With RPBE, we obtain for a Si dangling bond (backed by three Si, a centre of the Pb family) near the interface of SiO2 on Si(001) (model 2) (1.1 Å into the Si from interface 1, total charge 0, reaction: Si• + H2 → Si-H + H) (remark: one path at one site in one model; the released atom ends up bonded, not free; the same calculation in HSE06 missed its lab check) an energy of the initial state with respect to the neutral dangling bond plus free H2 of 0.44 eV, an E_TS relative to neutral DB + H2(g) of 1.16 eV and a ΔE of reaction, isolated reactants to isolated products of 1.42 eV.
With LC-ωPBE, we obtain for a threefold-coordinated Si with a dangling bond and three Si neighbours near the interface of SiO2 with Si0.75Ge0.25(001) pseudomorphically strained to Si (0.8 Å into the Si0.75Ge0.25 from interface 2, total charge 0, reaction: Si• + H2 → Si-H + H) (remark: one path at one site in one model; the released atom ends up bonded, not free; an end point may not be fully relaxed; the same calculation in HSE06 missed its lab check) an energy of the initial state with respect to the neutral dangling bond plus free H2 of 0.30 eV, an E_TS relative to neutral DB + H2(g) of 1.45 eV and a ΔE of reaction, isolated reactants to isolated products of 1.03 eV.
Calculations on a near-interface dangling-bond defect on a Si atom bonded to two other Si atoms and one O, in Al-doped HfO2/SiO2 on (001) silicon (0.5 Å into the Si from interface 1, the upper (001) face of Si against SiO2, total charge 0, reaction: Si• + H2 → Si-H + H) with HISS (remark: one path at one site in one model; the same calculation in HSE06 missed its lab check) yield an energy of the initial state with respect to the neutral dangling bond plus free H2 of 0.09 eV, an E_TS relative to neutral DB + H2(g) of 0.98 eV, a relative energy of the final state (zero: separated neutral dangling bond and H2 gas molecule) of 0.90 eV and a ΔE of reaction, isolated reactants to isolated products of 0.81 eV.